First-principles data

We ran r²SCAN on a neutral Ni-on-Cu antisite (site 1 of 2) in Zr2RhNiCu2In2 (P-4m2) (32-atom cell) and found that its mean outward shift of the defect site's first shell of neighbours is -0.017 Å and its largest shift of a host atom is 0.034 Å. When a neutral vacancy on the Y sublattice in YTa<sub>2</sub>N<sub>4</sub> (Cmcm) (42-site supercell) is calculated with r²SCAN, the mean outward shift of the defect site's first shell of neighbours is 0.076 Å and the largest shift of a host atom is 0.216 Å. We ran r²SCAN on a neutral Fe vacancy in K2FeGeTe4 (I-42m) (32-atom cell) and found that its mean outward shift of the defect site's first shell of neighbours is 0.444 Å and its largest shift of a host atom is 0.496 Å. When neutral antisite Zn on the Cd sublattice (site 1 of 2) in Cd<sub>3</sub>ZnS<sub>2</sub>Se<sub>2</sub> (Cmm2) (32-site supercell) is calculated with r²SCAN, the mean outward shift of the defect site's first shell of neighbours is -0.163 Å and the largest shift of a host atom is 0.169 Å. When a neutral vacancy on the C sublattice (next to 1 Hf, 3 W and 2 Zr) in HfZrW<sub>2</sub>C<sub>4</sub> (C2/m) (32-site supercell) is calculated with r²SCAN, the mean outward shift of the defect site's first shell of neighbours is 0.103 Å and the largest shift of a host atom is 0.144 Å. We ran r²SCAN on neutral antisite Sn on the Ag sublattice (4-fold site) in La<sub>2</sub>Ag<sub>3</sub>CuSn<sub>4</sub> (P-4m2) (30-site supercell) and found that its mean outward shift of the defect site's first shell of neighbours is 0.122 Å and its largest shift of a host atom is 0.126 Å. When a neutral O vacancy in BaVAsO6 (P312) (27-atom cell) is calculated with r²SCAN, the mean outward shift of the defect site's first shell of neighbours is 0.271 Å and the largest shift of a host atom is 0.478 Å. We ran r²SCAN on neutral antisite Zn on the Pt sublattice in PtZn<sub>3</sub> (Pm-3m) (32-site supercell) and found that its mean outward shift of the defect site's first shell of neighbours is 0.002 Å and its largest shift of a host atom is 0.003 Å. We ran r²SCAN on a neutral In vacancy in Sc2InAlN4 (P4/mmm) (32-atom cell) and found that its mean outward shift of the defect site's first shell of neighbours is 0.101 Å and its largest shift of a host atom is 0.106 Å. When neutral antisite Pd on the Al sublattice (4-fold site) in LaPd<sub>2</sub>Al<sub>2</sub> (P4/nmm) (30-site supercell) is calculated with r²SCAN, the mean outward shift of the defect site's first shell of neighbours is 0.131 Å and the largest shift of a host atom is 0.133 Å. We ran r²SCAN on neutral antisite Al on the Sc sublattice in CaScPt<sub>2</sub>Al (I-4m2) (25-site supercell) and found that its mean outward shift of the defect site's first shell of neighbours is -0.072 Å and its largest shift of a host atom is 0.082 Å. We ran r²SCAN on a neutral vacancy on the Pt sublattice in Ta<sub>3</sub>Pt (Pm-3n) (32-site supercell) and found that its mean outward shift of the defect site's first shell of neighbours is -0.053 Å and its largest shift of a host atom is 0.064 Å.